Crystal  Space group  System  Method  Result  measured
MoW3S8  -  sheet  DFT-PBE  m_e* 0.40 m_e  -
rhombohedral Li2TiWF12  R-3m, no. 166  +3% biaxial strain in the (0001) plane, other dimensions held  PET-MAD-S 1.6+D3(BJ) (machine-learned potential)  energy difference ΔE with respect to the unstrained lattice 5.231 meV atom⁻¹; mean in-plane normal stress in the tension-positive convention 1.726 GPa  -
MoSi2-type OsAl2  -  +1.6% biaxial strain in the (001) plane, other dimensions held  DFT-PBE  computed minimum direct energy gap 1.099 eV  -
Ti2IrPdSi4  Pm  -  PET-OMat-S (machine-learned potential)  G_H 39.22 GPa; E_Hill 108.0 GPa; Poisson's ratio from the Hill-averaged bulk and shear moduli 0.377; longitudinal wave velocity of the polycrystalline aggregate 5.278 km s⁻¹; isotropic aggregate V_S 2.342 km s⁻¹; Debye temperature from elastic constants 321.2 K  -
tetragonal ordered Cd0.5Hg0.5O  P4/mmm, no. 123  +0.75% uniaxial strain along [100]  DFT (LDA)  computed bandgap energy 0.00 eV  -
ZrTiP2Cl2  -  ultrathin sheet, +0.5% biaxial strain in its plane  DFT-PBEsol  energy difference ΔE with respect to the unstrained lattice 0.443 meV atom⁻¹; average in-plane stress σ_2D (+ tensile, − compressive) 0.627 N/m  -
CaCuP  P63/mmc  -  DFT-r2SCAN  atomic volume 18.3 Å³/atom  -
TaWPt2Te8  P2/m  -  DFT-PBEsol  density of electronic states g(E) within roughly 0.4 eV on either side of the Fermi level 0.573 states/eV per atom  -
rhombohedral Cu3TaTe3Se  R3m, no. 160  -1.2% biaxial strain in the (10-10) plane  r2SCAN0  computed minimum direct energy gap 3.071 eV  -
tetragonal perovskite barium titanate  -  +1% biaxial strain in the (110) plane  DFT-r2SCAN  computed minimum direct energy gap 2.813 eV  unstrained BaTiO3 (P4mm): smallest direct gap = 3.05 eV (298 K, optical absorption)
tetragonal SnGe2  I4/mmm, no. 139  -  DFT-PBE  ΔE_f 0.23 eV per atom  -
corundum-type gallium oxide  -  +0.75% uniaxial strain along [1-100]  DFT-PBEsol  mean lateral strain ε_lat -0.237 %  -
BN  Fmm2  -  DFT (LDA)  ΔE_f -1.57 eV per atom  BN (hexagonal (graphite-like), P63/mmc): formation enthalpy = -254 kJ/mol
monoclinic InGaAl2P4  Cm, no. 8  -1.5% biaxial strain in the (001) plane  HSE06@PBE  computed bandgap energy 2.00 eV  -
LuGa2AlO6  R3  -  AM05  m_e* 0.32 m_e  -
tetragonal lanthanum oxide  P-4m2, no. 115  -  DFT-r2SCAN  computed minimum direct energy gap 2.530 eV  La2O3 (C-form, Ia-3): optical gap = 5.6 eV (film, onset of strong absorption, UV absorption edge)